DFT results

Q: What does DFT-r2SCAN give for Au substituting for Si at the Σ5 (001) twist grain boundary in diamond-cubic Si (most stable site, charge 0, one solute atom per 1.48 nm²)?
A: The d_min(Au-Si) at the Au solute is 2.43 angstrom, the net atomic charge of the Au solute (Bader) is -1.05 e, the Hirshfeld-partitioned magnetic moment of solute Au is 0.18 μ_B and the Au solute Voronoi volume is 21.9 Å^3.